Task: estimate the HSE06 result for an O vacancy with added N near the interface of amorphous Al2O3 on amorphous InGa3Zn2O8 (5.2 Å into the amorphous Al2O3 from interface 1) (remark: one site in one model; shallow levels aren't counted; the defect moves or rebonds away from this site; includes a wider rearrangement of the stack; a more oxidized form may be more stable).
Answer: stable charge state at the VBM of amorphous InGa$_3$Zn$_2$O$_8$ 5 e